Calculated properties

We ran r2SCAN+rVV10 on N2 Sc1 Y1 in No. 123 and found that its bulk modulus is 189 GPa.
When the (10-10) Ge3 Si1 surface in No. 186 (13.7 Å slab, dangling bonds saturated with H) is calculated with HSE, the ionization potential is 4.76 eV.
When Al1 As1 C2 Ti4 in No. 187 is calculated with r²SCAN, the density of states within about 0.4 eV of the Fermi level is 0.471 states/eV per atom.
When a film with its surfaces parallel to the (110) planes of Hg1 Te1 (t ≈ 7 Å, outermost Te atoms replaced with S) is calculated with GGA-PBE, the electron affinity is 5.25 eV.